transition-state theory on HSE06-D3(BJ)//r2SCAN+rVV10 gives the reaction C5H10F3OSi* + H* → C5H11F3OSi at a full inhibitor layer of (dimethylamino)dimethyl(3,3,3-trifluoropropyl)silane (bound by SiMe2(C2H4CF3)(NMe2) + H* → SiC5H10F3* + C2H7N; 1.7 per nm²) on a-HfO2 with a surface OH coverage of 6.7 per nm² (1.19 nm² supercell) (remark: r2SCAN+rVV10 missed its lab check on layers' densities and losses; one patch of a glass that a learned potential made) an Arrhenius activation energy of the forward reaction at 250 °C of 0.69 eV, a 250 °C rate constant in the forward direction, as log10(k/s⁻¹) of 6.1, an Arrhenius activation energy for product desorption into the gas phase at 250 °C of 1.51 eV and a log10[k_des(product) (s⁻¹)] at 250 °C of 4.9.